Co₆NbTa [P6̄m2] by r2SCAN+rVV10 → electronic DOS in a window of about ±0.4 eV centered on the Fermi energy 0.857 states/eV per atom
3C-silicon carbide [F4̄3m], (1 1 0) face, 13.9 Å film, hydrogen-capped by HSE06 hybrid DFT → ionization potential 5.70 eV
Mg2SnS3 [Immm] by r2SCAN meta-GGA → transverse wave speed c_T in a polycrystalline solid 3.285 km s⁻¹, elastic Debye temperature θ_D 398.9 K
ZrHfC₂ [P4/mmm], O_C defect (next to 2 Hf and 4 Zr), 25% O by r2SCAN meta-GGA → electronic DOS in a window of about ±0.4 eV centered on the Fermi energy 0.211 states/eV per atom
c-silicon, (1 1 1) face, 9.4 Å film, hydrogen-capped by DFT (PBEsol) → slab thickness between the outermost non-H nuclei 6.999 Å, shortest distance between non-H atoms 2.344 Å
NiPdCo [I4mm] by DFT (PBE) → cell parameter a 2.630 Å, c 10.83 Å, mass per unit volume 9.932 g/cm^3, mean nearest-neighbour distance 2.513 Å, minimum interatomic distance 2.454 Å
Sn₂CuAu [P312] by PET-OMAD-S (machine-learned potential) → volume per atom 20.4 Å3/atom
CuCo [Pmmn], (0 0 1) face, 20.1 Å film by MEAM (force field) → surface energy 1.50 J/m²